DFT results

## In$_3$Pd$_2$Au (space group P4/mmm)
PBEsol results
remark: without LO-TO splitting
top optical phonon: 156 cm-1

## TaLaBa$_2$O$_6$ (space group I4/m)
r2SCAN results
remark: without LO-TO splitting
top optical phonon: 788 cm-1

## Zn$_2$PtSi (space group P6$_3$/mmc)
PBEsol results
remark: without LO-TO splitting
top optical phonon: 338 cm-1

## Ge6SiC (space group R3m), -0.5% uniaxial strain along [0001]
r2SCAN results
remark: without LO-TO splitting
top optical phonon: 746 cm-1

## Al$_4$V$_4$Nb$_3$Ta (space group Pmm2), +1% biaxial strain in the (001) plane, other dimensions held
PBEsol results
remark: without LO-TO splitting
top optical phonon: 498 cm-1

## YSc2InN4 (space group P4/mmm)
SOGGA results
remark: without LO-TO splitting
top optical phonon: 521 cm-1

## Pd$_3$NiNb$_4$Ta$_4$ (space group I4mm), at 6 GPa
r2SCAN results
remark: without LO-TO splitting
top optical phonon: 264 cm-1

## Al$_5$PAsSb$_3$ (space group R3m)
PBEsol results
remark: without LO-TO splitting
top optical phonon: 420 cm-1

## orthorhombic SnS (space group Pnma), -0.75% uniaxial strain along [010]
HSE06 results
remark: without LO-TO splitting
top optical phonon: 299 cm-1

## LuSc3N4 (space group P4/mmm)
r2SCAN results
remark: without LO-TO splitting
top optical phonon: 644 cm-1

## InSi2 (space group R-3m)
MACE-MPA-0 (machine-learned potential) results
remark: without LO-TO splitting
top optical phonon: 351 cm-1

## CdCu$_2$SiSe$_4$ (space group Pmn2$_1$), +6.75% shear strain between [100] and [001]
r2SCAN results
remark: without LO-TO splitting
top optical phonon: 414 cm-1